Computed values

At the HSE06 ΔSCF on r²SCAN+rVV10 geometries level, a Ge atom (in Cl3Ge; bonded to 3 Cl, and to O of the surface) of reacted GeCl4 (split into Cl3Ge (on Hf and O) and Cl (on Hf)) on pristine monoclinic HfO2(-111) (at a coverage of 0.76/nm²) (remark: not checked against measurements; a 3p hole stands in for the 3d one; other products may be lower; less sure, as electrons probably drifted into a level that the hole pulls down) shows a core-level Ge 3d5/2 binding-energy shift (relative to Ge bonded to 4 Cl in gaseous GeCl4) of -1.09 eV.